{"formula": "MgScAlHfO₆", "sg": "R3", "xc": "r2SCAN", "heat of formation [eV per atom]": -3.53}
{"formula": "La₂Sc₄Bi₂S", "sg": "Cm", "xc": "MACE-MPA-0 (machine-learned potential)", "V/N [A^3/atom]": 27.1}